Within PBEsol, substitutional Sn in bcc Mo (remark: this method missed its lab check) is found to have a one third of the trace of the isotropic elastic dipole tensor, Tr(P)/3 (positive if the defect expands the lattice) of 6.6 eV. Substitutional F on the N site in rock-salt TiN (Fm-3m, No. 225) was studied in PBEsol (remark: not checked against measurements), where its one third of the trace of the isotropic elastic dipole tensor, Tr(P)/3 (positive if the defect expands the lattice) equals 8.1 eV. Within PBEsol, a Co vacancy defect in fluorite-type CoSi2 (Fm-3m, No. 225) (remark: not checked against measurements) is found to have a one third of the trace of the isotropic elastic dipole tensor, Tr(P)/3 (positive if the defect expands the lattice) of -5.3 eV. Within RPBE, substitutional Mn on the Al site in beta-NiAl (remark: not checked against measurements) is found to have a one third of the trace of the isotropic elastic dipole tensor, Tr(P)/3 (positive if the defect expands the lattice) of 0.7 eV.